Calculated properties

Task: estimate the LDA result for Ag2HgSnSTe3 (Cm).
Answer: average volume per atom 30 Å^3/atom

Q: What does HSE06 give for Ca2Cu3Ga (Cm)?
A: The average DOS within approximately ±0.2 eV of the Fermi level is 0.430 states/eV per atom.